Calculated properties

LDA on r²SCAN+rVV10 geometries gives an isolated slab with 6 metal-atom layers built from bulk ferroelectric Pca21 ZrO₂ in the (100) orientation (polar axis c, 1×2 cell, bare, doped with 1 Ge for Zr per 51 Å² cell, dopants in the second cation layer) (remark: not checked against measurements; includes the doped film's leaving its phase) a Ge solution energy with rutile GeO₂ as reactant and monoclinic ZrO₂ as product of -0.228 eV per Ge and a dopant-induced shift in the vacuum-level step ΔE_vac (dopant side minus far side) of -0.04 eV.
PBEsol gives an α-In2Se3-type monolayer of Ga2Se3 (at -1% biaxial strain, in a form that is polar, but stacked as AbBaC, on the polar form's lattice) (remark: not checked against measurements; the gap closes away from the polar form, so it's sensitive to the k-mesh) a ΔE_tot w.r.t. the polar polymorph of 13.83 meV per 5-atom cell.
r²SCAN+rVV10 predicts that one N2 molecule in non-crystalline HfSiO₄ (most stable site in a single supercell, center 2.59 Å from the nearest unperturbed host atom, shortest guest–host distance d(N–O) = 2.65 Å, static) (remark: a learned potential made the glass) has a highest harmonic frequency of the guest (host atoms fixed) of 2500 cm-1, a 2nd highest harmonic vibrational wavenumber of the guest in the rigid glass of 220 cm-1, a guest harm. vib. freq. (3rd highest, glass fixed) of 200 cm-1, a 4th highest harmonic eigenfrequency of the guest with the glass immobilised of 140 cm-1, a 5th highest harmonic eigenfrequency of the guest with the glass immobilised of 120 cm-1 and a 6th highest harmonic eigenfrequency of the guest with the glass immobilised of 70 cm-1.
r²SCAN+rVV10 gives a single Mo adatom on θ-TaN(0001), with a full layer of NH in the places of the next N (before reaction with the surface) (remark: this method missed its lab check; rests on an intact structure that is metastable against reacting with the surface; the program warned about an electronic state; the slab's magnetism may be an artefact; an idealized termination) an energy required to remove the adatom from the surface to vacuum as a free atom of 2.76 eV.
optB88-vdW//rev-vdW-DF2 gives the reaction Ir(C2H5)F5* → Ir(C2H4)F5* + H* on Al/Ir-terminated IrAl(110) (remark: this method puts whole depositions too far uphill) a reaction energy with each species adsorbed separately of -0.59 eV.
rev-vdW-DF2 predicts that atomic F adsorbed on Mo(110) precovered with 14.3 Si per nm² (1.12 nm² cell) (remark: this method missed its lab check on clean surfaces) has an adsorbate binding energy (negative = attractive) of -5.13 eV and a coverage-induced change in adsorption energy from the clean surface (positive if weaker) of 0.06 eV.
RPBE//rev-vdW-DF2 predicts that the reaction HCOOH* → HCO* + OH* on Ru(0001) precovered with 1.9 (Cp) per nm² (supercell area of 1.59 nm²) (remark: any barrier to entering the layer is left out; a reactant or product has no intact minimum) has an apparent activation energy relative to the gas-phase reactant of 0.49 eV.
r²SCAN+rVV10 gives an Al_Hf–V_O pair at the 180° domain wall lying in the (100) plane of the polar o-phase (Pca2₁) of HfO₂ (with the tetragonal pattern reversed and the polar layers in register, charge +1, defect at (0, 0, 0) and (-0.25, -0.25, -0.25) of the non-polar parent's cell, 3-fold O site, one defect per 51 Å² of wall) (remark: not checked against measurements; the defect partly reverses its neighbours; uncorrected for its images' field, which can attract the wall; the defect changes its form as the wall passes) a magnitude of the defect energy difference between the two domains of 0.005 eV.
a collision-limit estimate on CCSD(T)//PBE0-D3(BJ) gives the gas-phase reaction Zr(NMe2)3(OiPr) → Zr(NMe2)3 + OiPr (remark: not checked against measurements) an upper-bound log10 k(p→∞) at 200 °C, with k in s⁻¹ of -35.9, an upper-bound log10 k(p→∞) at 300 °C, with k in s⁻¹ of -26.3 and an upper-bound log10 k(p→∞) at 400 °C, with k in s⁻¹ of -19.5.
a mean-field microkinetic model on r²SCAN+rVV10//rev-vdW-DF2 (worse than guessing on published processes) predicts that the MoSi₂ film grown by thermal ALD from sequential MoI₄ and SiH₃N(CH₃)₂ exposures, in that order, on Si-terminated tetragonal-phase MoSi₂(112) (doses: 10 Pa for 2 s then 100 Pa for 10 s, with 5 s purges) (remark: this model missed its lab check; growth from the precursor alone may be false; some by-products' volatility is assumed; saturation is unsure, as dense layers rebuild the surface; no growth of MoSi2, with solid MoI2 favoured; that may be false, as this functional puts deposition too far uphill) has a net growth per cycle of molybdenum at a deposition temperature of 100 °C of 0.00 atoms/nm² and a net growth per cycle of silicon at a deposition temperature of 100 °C of 0.00 atoms/nm².
HSE06 ΔSCF gives an In atom (bonded to 5 O at 2.06 to 2.28 Å; 4.1 Å from the defect's centre; 2.5 Å into the amorphous InGaZnO4 from the interface) at an O vacancy with added H (charge +3; 0.2 Å into the amorphous InGaZnO4 from the interface) in a stack of bilayer of a-HfO₂ on top of a-InGaZnO₄ (remark: atoms' shifts narrowly missed their lab check; one small model of the interface; includes a wider rearrangement of the stack; atoms move off their sites; the passivant doesn't stay bonded at the defect) an In 3d binding energy shift with respect to the same atom without the defect of 0.24 eV.
PBEsol gives a sulfur interstitial defect in diamond-cubic Ge in Fd3̄m (at the global minimum of its migration energy profile) (remark: the same calculation in r2SCAN missed its lab check) a relaxation volume ΔV_rel of the 0 charge state of 22.8 Å^3.